First-principles data

trimolybdenum silicide (Mo3Si) (Pm-3n) by PBEsol + defect scattering theory (remark: not checked against measurements) -> residual resistivity per at.% excess Mo in the dilute limit, with Mo_Si antisite defects 24.8 μΩ cm, residual resistivity per at.% excess Si in the dilute limit, with Si_Mo antisite defects 14.5 μΩ cm